First-principles data

a regular Hf-O bond near the interface of monoclinic HfO2(001) on amorphous SiO2, 0.1 Å into the monoclinic HfO2 from interface 2, total charge 0, reaction: among the atoms of Hf-O + H2, a step that breaks Si-O and H-H and forms Si-H, Si-O and O-H; HSE06 (remark: one path at one site in one model; a more direct path may be much lower; not checked against measurements); E_TS − E(site⁰) − E(H2, gas) 2.23 eV